DFT results

Q: What does TM give for the (100) surface of Sc2PdSi2 [P4/mbm] (12.6 Å film)?
A: The electronic DOS in a window of about ±0.2 eV centered on the Fermi energy is 0.635 states/eV per atom.

Task: estimate the r2SCAN meta-GGA result for Ni substituting for Co in TlCoB2O6 [R-3] (1 in 4) (remark: doubtful: the cells may be in different spin or electronic states, so their differences needn't come from the stated change).
Answer: total spin moment ms of the cell 13 μB and maximum site-projected spin moment 3.077 μB